DFT results

Within r2SCAN, O6Pd3Sc in Cmmm is found to have a G of 63.3 GPa, a Young's modulus of elasticity of 172 GPa, a Poisson's ratio of 0.36, a crystallographic density D_x of 6.71 g/cm^3, a bulk modulus of elasticity of 205 GPa and a universal anisotropy of 0.82.
Within r²SCAN+U, RbVF4·2H2O in C2/c is found to have a G of 10.7 GPa, a Young's modulus of elasticity of 28.2 GPa, a Poisson's ratio of 0.31, a crystallographic density D_x of 2.93 g/cm^3, a bulk modulus of elasticity of 23.2 GPa and a universal anisotropy of 0.74.